Computed values

Q: What does OFR2 give for cubic NbTiVW (F-43m, no. 216) (P = 4.5 GPa)?
A: The mean density of states in a window of roughly ±0.2 eV centred on E$_{F}$ is 1.619 states/eV per atom and the average v$_{F}$ is 3.865 10⁵ m/s.

Task: estimate the PBEsol result for orthorhombic O$_{4}$SnSr$_{2}$ (Pbam, no. 55).
Answer: static dielectric constant 12.6